r2SCAN+rVV10 run on Ta3Se8Br6 in P-1 finished: enthalpy of formation = -0.78 eV per atom